Calculations on BaAg₂Sn₂ (P4/nmm) with DFT (r2SCAN) yield a CIE L* of 71, a colour parameter a* of 13, a colour coordinate b* of -1 and a metric chroma C*ab of 13.